DFT results

CO adsorbed on hydroxylated monoclinic HfO2(-111), with 2.3 terminal OH, 2.3 bridging OH and 2.3 H2O per nm², coverage 0.76 per nm², intact
functional: r2SCAN+rVV10
remark: not checked against measurements
adsorption energy (negative if bound): -0.51 eV

SiH4* on Co/Si-terminated CoSi(100) precovered with 8.5 Cl*/nm², lateral cell area: 1.17 nm²
functional: optB88-vdW//rev-vdW-DF2
remark: the same calculation in rev-vdW-DF2 missed its lab check on clean surfaces; the surface itself rearranges
adsorption energy (negative if bound): -0.27 eV

iPrOH adsorbed on Si(110), with one H on each top Si atom, coverage 0.80 per nm², intact
functional: rev-vdW-DF2//r2SCAN+rVV10
remark: not checked against measurements
adsorption energy (negative if bound): -0.28 eV

AlMe3 adsorbed on α-cristobalite SiO2(101) with 2.4 OSiMe3 and 2.4 OH per nm², non-dissociative adsorption, θ = 0.61 nm⁻²
functional: ωB97M-V//r2SCAN+rVV10
remark: not checked against measurements; distant slab atoms move, so it may depend on the cell's size; one of several forms of this termination; counts from the monomer, though the vapour can be largely dimers
adsorption energy (negative if bound): -1.05 eV

AlMe3 adsorbed on θ-TaN(0001), with a full layer of NH in the places of the next N, non-dissociative adsorption, θ = 1.12 nm⁻²
functional: r2SCAN+rVV10
remark: not checked against measurements; an idealized termination; counts from the monomer, though the vapour can be largely dimers
adsorption energy (negative if bound): -0.90 eV

CH3 adsorbed on a (111) iridium surface already carrying 1.9 ethylcyclopentadienyl ligands per square nanometer, lateral cell area: 1.61 nm²
functional: r2SCAN+rVV10//rev-vdW-DF2
remark: the same calculation in rev-vdW-DF2 missed its lab check on clean surfaces
adsorption energy (negative if bound): -2.01 eV

BuPO3H2 adsorbed on bare Ru(0001), non-dissociative adsorption, θ = 0.63 nm⁻²
functional: rev-vdW-DF2
remark: the same calculation in r2SCAN+rVV10 missed its lab check
adsorption energy (negative if bound): -1.51 eV

SiCl4 on GaAs(110) where each outermost Ga holds one OH and each outermost As holds one H, non-dissociative adsorption, θ = 0.74 nm⁻²
functional: ωB97M-V//r2SCAN+rVV10
remark: not checked against measurements; the surface is metastable, as it has a lower form; at best metastable, as a reacted form is lower in r2SCAN+rVV10
adsorption energy (negative if bound): -0.65 eV

atomic H adsorbed on a free sheet of graphene, surface concentration 0.77E14 cm-2
functional: RPBE-D3//r2SCAN+rVV10
remark: not checked against measurements
adsorption energy (negative if bound): -0.81 eV
adsorption energy (against half a free H2 molecule): 1.48 eV

atomic Br adsorbed on Si-terminated C49-TiSi2(021) (axes a < c < b)
functional: optB88-vdW//rev-vdW-DF2
remark: the same calculation in rev-vdW-DF2 missed its lab check
adsorption energy (negative if bound): -3.25 eV
formation energy (against HBr(g) and H2(g)): -1.62 eV

C2H4(ads) on θ-CuAl2(001) (Al-term., 10.9 N/nm² preadsorbed), lateral cell area: 1.46 nm²
functional: rev-vdW-DF2
remark: this method missed its lab check on clean surfaces; the surface itself rearranges; may include a further rebuilding of the surface
adsorption energy (negative if bound): -0.36 eV
change in adsorption energy from the clean surface (positive if weaker): 0.82 eV

SiCl3N(C(CH3)(NCH(CH3)2))(CH(CH3)2)(ads) on CoSi2(110) with Co/Si surface termination
functional: optB88-vdW//rev-vdW-DF2
remark: the same calculation in rev-vdW-DF2 missed its lab check; a lower, chelated state may have been missed
adsorption energy (negative if bound): -0.71 eV
formation energy (against CH4(g), NH3(g), SiH4(g), HCl(g) and H2(g)): 2.82 eV

3-hexyne adsorbed on TiN(111), with a full layer of O in the places of the next N, non-dissociative adsorption, θ = 0.68 nm⁻²
functional: rev-vdW-DF2
remark: not checked against measurements; an idealized termination; a bond of the surface opens
adsorption energy (negative if bound): -0.65 eV

NEt3 adsorbed on β-Si3N4(0001) with 6.0 F and 6.0 NH per nm², non-dissociative adsorption, θ = 0.67 nm⁻²
functional: RPBE-D3//r2SCAN+rVV10
remark: not checked against measurements
adsorption energy (negative if bound): -0.54 eV

O2 adsorbed on Ru/Si-terminated CsCl-type RuSi(110) precovered with 13.4 O per nm², lateral cell area: 0.97 nm²
functional: RPBE//rev-vdW-DF2
remark: the same calculation in rev-vdW-DF2 missed its lab check on clean surfaces; the surface itself rearranges; the layer rearranges into a higher form than its reference, and a lower one may exist; an adsorbed state may be short-lived; it may split as it lands; the layer has a lower arrangement that the search missed; may include a further rebuilding of the surface
adsorption energy (negative if bound): -1.41 eV

NH3/W(110) adsorption system
functional: rev-vdW-DF2
remark: this method missed its lab check
adsorption energy (negative if bound): -1.21 eV